[optB88-vdW//rev-vdW-DF2] CH3 adsorbed on Ru(0001) precovered with 1.9 chd per nm², 1.59 nm² cell, chd: 1,3-cyclohexadiene (remark: the same calculation in rev-vdW-DF2 missed its lab check on clean surfaces; the clean surface's cell may differ in width): adsorption energy difference from the bare surface (positive if weaker) = 0.16 eV
[DFT-PBEsol] yttrium-doped wurtzite Al0.67Sc0.33N (16.7% of cation sites), uniform switching path through layered-hexagonal, (0001) film, ε_biax = +1%, one quasirandom Al24Sc16Y8N48 cell: ferroelectric polarization Ps along c, half of the total reversal 2P_s = 76.2 μC/cm2
[r2SCAN on r2SCAN+rVV10 geometries] (101)-oriented α-cristobalite SiO2 with surface concentrations of 2.4 × 10¹⁴ OSi(CH3)3/cm² and 2.4 × 10¹⁴ OH/cm², F atom (bonded to Ta) of intact adsorbed TaF5, coverage = 0.61/nm2 (remark: one of several forms of this termination): Bader atomic charge q(F) in the electronic ground state = -0.62 e, final-state Bader charge of F, including the core-hole charge = 0.07 e, Bader electron gain ΔN of the adsorbate in response to core ionization (overestimates the transferred charge) = 0.12
[ωB97M-V/SMD//B3LYP-D4] the second transition state in the aqueous oxidation of the Ge-Si bond of GeH3-SiH3 (a cluster model of SiGe) by H2O2 with NH3, 3 further explicit waters, etchant at 1 mol/L, its parts already together, multistep oxidation; at this point: Ge-O forms, Ge-Si breaks, O-O breaks and H transfer: WBI(Ge–Si_leaving) = 0.61, central Ge atomic charge (IAO) = 0.05 e, q_IAO(leaving Si) = 0.74 e, Wiberg bond index of the forming Ge–O bond = 0.13
[r2SCAN+rVV10] H-passivated Ge(001)-(2×1), reaction GeCl4(g) + H* → GeCl3* + HCl(g) (exchange with a surface group; the two bonds swap partners) at a surface Sn atom next to Ge, surface cell area 2.56 nm²: Ge–Sn distance for the bond formed in the reaction, in the product = 2.63 Å
[DFT-r2SCAN] AlMo3 (space group Pm-3n), W diffusion via vacancies, replacing molybdenum, with a molybdenum-site vacancy as its partner (remark: this method missed its lab check): activation energy of diffusion at a fixed vacancy concentration = 3.53 eV
[r2SCAN + T-matrix and Boltzmann transport] GaInO4Zn (space group R3m), O vacancy, ordered configuration, O site (3 Ga, 1 Zn neighbors), charge state q = 0, isotropic average (remark: this method missed its lab check; the real, disordered material conducts heat much less well; a lower structure may have been missed; this charge state may not be the stable one): n_defect for a 10% reduction in κL at 300 K = 6.6e+19 cm^-3
[HSE06-D3(BJ)//r2SCAN+rVV10] unfunctionalized hexagonal La2O3(0001), reaction La(CH3COO)* + CH3COOH(g) → La(CH3COO)2* + H* (on O) at a top La atom (originally bonded to 6 O), surface unit cell of 1.20 nm² (remark: not checked against measurements): ΔE_rxn for the ligand-uptake step = -2.16 eV
[HISS] β-N4Si3 (space group P63/m), Mg–Si defect pair (MgSi–SiN), nitrogen site having 3 silicon neighbours, mean distance 1.74 Å, excess of spin-up over spin-down worth 0 μB at charge +3 and 1 μB at charge +2 (remark: it has rearranged away from the named sites; this method missed its lab check): charge-state transition level (3+/2+) referenced to the VBM = 2.93 eV, charge-state transition level (3+/2+) under the CBM = 3.69 eV
[r2SCAN+rVV10] arsenic-substituted Al0.67Sc0.33N in the layered hexagonal structure held planar, with 8.33% of anion sites occupied by As, 0 GPa, Al32Sc16N44As4 quasirandom supercell, single configuration (remark: not checked against measurements): energy difference from the wurtzite phase, E − E_wurtzite = 207.6 meV per formula unit
[rev-vdW-DF2] elementary step CH3OH* → CH3* + OH* on the Rh(111) surface precovered by acetylacetonate (1.3 per nm²), 1.57 nm² cell, acac: acetylacetonate (remark: this method missed its lab check on clean surfaces' barriers): energy barrier for the surface reaction from the adsorbed initial state = 1.93 eV, transition-state energy relative to the separately adsorbed products = 2.04 eV, TS energy vs. gas-phase reactant = 1.10 eV
[r2SCAN on r2SCAN+rVV10 geometries] bare (-111) surface of monoclinic HfO2, surface Hf atom (bonded to 6 O, and to O of the adsorbate; 1.1 Å below the adsorbate-free surface's top heavy atom) beside intact adsorbed SiMe3(OMe), coverage = 0.76/nm2: Bader atomic charge q(Hf) in the electronic ground state = 2.67 e, final-state Bader charge of Hf, including the core-hole charge = 2.80 e
[r2SCAN+rVV10] silicon (100) surface in the 2×1 reconstruction with one hydrogen atom at each end of every dimer, etch step (*Si)2(*SiH)Si• + SF4(g) → (*Si)2(*SiH)SiF + SF3(g) (the dangling bond taking F from SF4), 1.18 nm² supercell: zero-point contribution to the activation barrier measured from the adsorbed reactant = -0.04 eV, ΔZPE (separated reactants → TS) = -0.04 eV, zero-point contribution to the adsorption energy of the reactant = 0.01 eV
[RPBE ΔSCF on r2SCAN+rVV10 geometries] bare, unpassivated (100) TiN, surface Ti atom (bonded to 5 N, and to Si of the adsorbate; 0.1 Å below the adsorbate-free surface's top heavy atom; one of 2 alike) beside the adsorbed product of the step Si2Cl6 → SiCl3* + SiCl3* (SiCl3 = trichlorosilyl), coverage = 0.86/nm2 (remark: its lab check passed, but had no case like this; its calibration, in a metal, may not carry over; the product may have lower forms): Ti 2p3/2 binding energy (referenced to the Fermi level, calibrated to one measured line) = 454.75 eV
[PBE0-D3(BJ)/SMD//B3LYP-D4] the aqueous cleavage of the Si-Si bond of SiH(OH)-Si on an edge of a ten-atom cage cut from silicon and capped with H, as on a (100) face (a cluster model of silicon) by water (helped by H3PO4), 3 further explicit waters, etchant at 1 mol/L, associative path (remark: this method missed its lab check): Gibbs energy change ΔG for forming the prereaction complex from the separated reactants at 25 °C = 3.0 kJ/mol, ΔG of the first intermediate (adduct) vs. separated reactants at 25 °C = 78.6 kJ/mol, free energy of the second transition state (Si–Si bond breaking) with respect to the isolated reactants at 25 °C = 94.3 kJ/mol, G(INT2) − G(separated reactants) at 25 °C (bond broken, new group on the center) = 72.6 kJ/mol, TS3 Gibbs energy vs. free reactants (2 H transfers, 25 °C) = 68.5 kJ/mol, relative free energy of the product complex (PC) at 25 °C, with the sum of the isolated reactants set to zero = -33.5 kJ/mol
[TASK] missing nitrogen atom with 2 added hydrogen atoms near the interface of Si3N4 with the polar faces of Al0.25Ga0.75N, in Al0.25Ga0.75N, 1.4 Å from the metal-polar Al0.25Ga0.75N(0001)/Si3N4 interface (no. 1) (remark: one site in one model; shallow levels aren't counted; the passivant doesn't stay bonded at the defect; its depth differs with its charge): energetically favoured charge state with EF at the top of the Al0.25Ga0.75N valence band = 3 e, stable charge state for the Fermi level at the Al0.25Ga0.75N conduction band minimum = -1 e
[RPBE] Ti diffusion in fcc Al (bulk) (remark: the same calculation in r2SCAN missed its lab check): Ti–V pair migration energy (Al sites) = 1.48 eV
[optB88-vdW//rev-vdW-DF2] the reaction TaHCp2* → TaCp2* + H* on N-terminated ε-TaN(10-11) (remark: the same calculation in rev-vdW-DF2 missed its lab check; an adsorbate's ring lies on the surface, and has nearly left its metal): energy barrier for the surface reaction from the adsorbed initial state = 0.50 eV
[ωB97M-V//ωB97X-D3(BJ)] gas-phase dissociative ionization e⁻ + SeH(OSiMe3) → SeH⁺ + OSiMe3 + 2 e⁻ (remark: not checked against measurements): thermochemical threshold at 0 K = 12.41 eV
[r2SCAN ΔSCF on r2SCAN+rVV10 geometries] bare (-111) surface of monoclinic ZrO2, C atom (bonded to 4 F) of intact adsorbed CF4, coverage = 0.75/nm2 (remark: not checked against measurements): initial-state C 1s chemical shift referenced to C bonded to 4 F atoms in the free CF4 molecule = 0.92 eV
[ωB97M-V/SMD//B3LYP-D4] aqueous oxidation of the Si-Si bond of SiF3-SiH2BH3⁻ (a cluster model of boron-doped silicon) by HO2⁻, reactants plus 3 explicit H2O, etchant conc. 1 M, multistep oxidative route (remark: this method missed its lab check; the change with temperature is unreliable; continuum solvation is poor at so high a charge): Δ‡G at 80 °C (greatest increase from the reactants or any preceding local minimum) = 40.3 kJ/mol, log10(k_Eyring/s⁻¹) per bond at 80 °C with 1 mol/L etchant = 6.9
[transition-state theory on r2SCAN+rVV10] vitreous Al2SiO5, one H2O molecule, at one cell's bottleneck, in a ring of 5 Al, 3 Si and 8 O atoms, centred 1.45 Å from the nearest atom of the undisturbed glass, closest contact H to O 1.65 Å (remark: not checked against measurements; a learned potential made the glass; bonds of the glass change; may hold only below about 10^-7 Pa; for the intact gas, which may also react with the glass; one of the path's saddles is unconfirmed, so the barrier may be too low; a lower path may be missing; uncertain by an order of magnitude or more; a real film may be far more permeable): log_10 of the 25 °C dilute-gas permeability through that cell, expressed in mol s⁻¹ m⁻¹ Pa⁻¹ = -31.2
[DFT-HSE06] wurtzite AlN (space group P63mc), Ti on Al's site next to Y on Al's site, charge -1, spin 1, about Cs symmetry, nucleus: Al with 4 N at 1.89 to 1.92 Å, 2.85 Å from the atom with the most spin (remark: the isotropic part lacks core polarization): isotropic component of the aluminum-27 hyperfine interaction = 2.46 MHz, axial part b of the aluminum-27 hyperfine interaction (A∥ = A_iso + 2b) = 0.54 MHz
[DD-PBE0 on HSE06 geometries] β-Ga2O3 (space group C2/m), Ca–In defect pair (CaGa–InGa), charge 0, spin 1/2, on the Ga site with 6 O at a mean 2.00 Å and the Ga site with 6 O at a mean 2.00 Å, about C1 symmetry, nucleus: O with 3 Ga at 1.86 to 1.95 Å, 2.76 Å from the atom with the most spin: isotropic hyperfine parameter a for ¹⁷O = -8.40 MHz, axial component of the ¹⁷O hyperfine tensor, (A∥ − A_iso)/2 = -7.08 MHz, CQ(¹⁷O) = 6.65 MHz, Voronoi spin population of the atom = 0.037 electrons